Simulation summary

orthorhombic GaVTi2 (Ama2) by r²SCAN (remark: metallic, and in good metals electrons carry most of the heat) => B/G 1.86, longitudinal acoustic velocity 6.02 km s⁻¹, vt 3.36 km s⁻¹, average sound velocity 3.74 km s⁻¹, Debye temperature (ΘD) 447 K, minimum lattice contribution to the thermal conductivity 1.1 W/m-K